DFT results

We ran PBE on the neutral As(Ga) defect in ordered Ga0.5Al0.5As0.5Sb0.5 (Pmm2) (32-atom cell, from the pure elements) and found that its defect formation energy is 1.35 eV.

When a neutral Se vacancy (site 2 of 3) in WMoSSe3 (P3m1) (24-atom cell, from the pure elements) is calculated with vdW-DF (remark: doubtful: it includes the strain energy of another functional's geometry), the defect formation energy is 1.95 eV.

We ran rSCAN on a neutral Sb interstitial in BiSb3SeTe5 (Cm) (30-atom cell, from the pure elements) (remark: doubtful: it includes the strain energy of another functional's geometry) and found that its defect formation energy is 3.10 eV.

When the neutral V(K) defect (4-fold site) in TaK3O8 (I-42m) (24-atom cell, from the pure elements) is calculated with PBEsol, the defect formation energy is 4.03 eV.

When the neutral V(Ge) defect (site 4 of 5) in ordered Sn0.1Si0.4Ge0.5 (R3m) (30-atom cell, from the pure elements) is calculated with PET-OMat-S (machine-learned potential), the defect formation energy is 2.52 eV.

When the neutral V(S) defect (site 4 of 5) in ordered Hg0.4Zn0.6S (Cm) (30-atom cell, from the pure elements) is calculated with MACE-MPA-0 (machine-learned potential), the defect formation energy is 2.01 eV.

When the neutral V(O) defect (site 1 of 4) in Nb2YLaO8 (C2) (24-atom cell, from the pure elements) is calculated with PBEsol, the defect formation energy is 5.76 eV.

When a neutral Zr vacancy in ZrN (P63/mmc) (36-atom cell, N-rich) is calculated with PET-OMat-S (machine-learned potential), the defect formation energy is 0.46 eV.